Simulation summary

crystal & space group & system & method & remark & result \\
\hline
orthorhombic-I HfO2 & Pbca & interstitial O, in the growth that favours it most & r2SCAN with HSE06 band edges & - & energy of formation for net charge +2 with the electron chemical potential at the VBM 1.35 eV; energy of formation for net charge +1 with the electron chemical potential at the VBM 2.05 eV; energy of formation for net charge 0 with the electron chemical potential at the VBM 3.00 eV; energy of formation for net charge -1 with the electron chemical potential at the VBM 5.76 eV; energy of formation for net charge -2 with the electron chemical potential at the VBM 7.83 eV \\
TiSn$_3$O$_8$ & Immm & Sb$_\text{Sn}$ defect, 2b (0, 0.5, 0.5) & DD-RSH-CAM & further charges may be stable & ε(+1/0) − E$_v$ 3.57 eV; donor ionization energy (+1/0) 1.34 eV \\